crystal	symmetry	system	functional	remark	result
hexagonal CdTe	-	substitutional yttrium on the cadmium site (YCd)	HSE06 hybrid DFT	-	trap level Et − Ev (+/0) 1.60 eV; trap depth Ec − Et (+/0) 0.01 eV
hexagonal Dy3CuGeSe7	P6_3	substitutional fluorine on the selenium site (FSe), Wyckoff 6c, x = 0.11, y = 0.26, z = 0.45	HSE06 hybrid DFT	4f levels left out	trap level Et − Ev (+/-) 1.72 eV; trap depth Ec − Et (+/-) 0.31 eV
monoclinic ordered CuGa0.5Al0.5SeS	C2	substitutional silicon on the gallium site (SiGa)	HSE06 hybrid DFT	further charges may be stable	trap level Et − Ev (+/-) 1.97 eV; trap depth Ec − Et (+/-) 0.20 eV
rhombohedral LiNbCl6	R-3	lithium vacancy defect (VLi)	HSE06 hybrid DFT	The perfect crystal gains by a distortion that a defect or a carrier set off in another calculation, so it is probably unstable at 0 K, and these numbers are for the undistorted form	trap level Et − Ev (+/-) 1.01 eV; trap depth Ec − Et (+/-) 2.12 eV
tetragonal MgAs2	I4_122	substitutional oxygen on the arsenic site (OAs)	HSE06 hybrid DFT	-	trap level Et − Ev (+/0) 0.58 eV; trap depth Ec − Et (+/0) 0.91 eV; trap level Et − Ev (0/-) 0.70 eV; trap depth Ec − Et (0/-) 0.78 eV
trigonal Na14Mg2Te9	P-3	substitutional nitrogen on the tellurium site (NTe), at (x, y, z) = (0.05, 0.69, 0.66), Wyckoff 6g	HSE06 hybrid DFT	-	trap level Et − Ev (2+/+) 0.64 eV; trap depth Ec − Et (2+/+) 2.39 eV; trap level Et − Ev (+/0) 0.95 eV; trap depth Ec − Et (+/0) 2.08 eV; trap level Et − Ev (0/-) 1.66 eV; trap depth Ec − Et (0/-) 1.37 eV
orthorhombic YCuS2	Pnma	yttrium-on-copper antisite defect (YCu)	r2SCAN with HSE06 band edges	-	trap level Et − Ev (0/-) 2.54 eV; trap depth Ec − Et (0/-) 0.13 eV
orthorhombic SrSnS3	Pnma	substitutional aluminum on the tin site (AlSn)	HSE06 hybrid DFT	-	trap level Et − Ev (+/-) 0.41 eV; trap depth Ec − Et (+/-) 1.20 eV
tetragonal AgAl3As2Se2	P-4m2	selenium-on-arsenic antisite defect (SeAs)	HSE06 hybrid DFT	-	trap level Et − Ev (+/0) 2.03 eV; trap depth Ec − Et (+/0) 0.03 eV
orthorhombic LiSi2N3	Cmc2_1	silicon-on-lithium antisite defect (SiLi)	r2SCAN with HSE06 band edges	-	trap level Et − Ev (0/-) 4.49 eV; trap depth Ec − Et (0/-) 2.02 eV; trap level Et − Ev (-/2-) 4.55 eV; trap depth Ec − Et (-/2-) 1.96 eV; trap level Et − Ev (2-/3-) 5.62 eV; trap depth Ec − Et (2-/3-) 0.89 eV
monoclinic Bi2O2Se	C2/c	substitutional fluorine on the selenium site (FSe)	DD-RSH-CAM	-	trap level Et − Ev (+/0) 1.65 eV; trap depth Ec − Et (+/0) 0.00 eV
hexagonal CdSe	P6_3mc	substitutional lithium on the cadmium site (LiCd), Wyckoff position 2b at (1/3, 2/3, 0.25)	r2SCAN+rVV10 with HSE06 band edges	further charges may be stable	trap level Et − Ev (0/-) 0.13 eV; trap depth Ec − Et (0/-) 1.43 eV
β-Si3N4	-	complex formed by substitutional carbon on the silicon site and a silicon vacancy defect (CSi–VSi)	PBE0	the host may rearrange around C_Si–v_Si(-1); C_Si–v_Si can rearrange into a lower defect	trap level Et − Ev (0/-) 1.95 eV
tetragonal BaZrN2	P4/nmm	nitrogen vacancy defect (VN), Wyckoff 2c, x = 0.25, y = 0.25, z = 0.68	DD-RSH-CAM	further charges may be stable	trap level Et − Ev (2+/+) 1.24 eV; trap depth Ec − Et (2+/+) 1.13 eV; trap level Et − Ev (+/0) 2.37 eV; trap depth Ec − Et (+/0) 0.00 eV
orthorhombic BaSbO2Cl	Cmcm	chlorine-on-oxygen antisite defect (ClO)	DD-RSH-CAM	further charges may be stable	trap level Et − Ev (+/-) 3.74 eV; trap depth Ec − Et (+/-) 1.34 eV
wurtzite GaN	-	complex formed by substitutional fluorine on the nitrogen site and substitutional magnesium on the gallium site (FN–MgGa)	HSE06 hybrid DFT	-	trap level Et − Ev (+/-) 3.05 eV; trap depth Ec − Et (+/-) 0.14 eV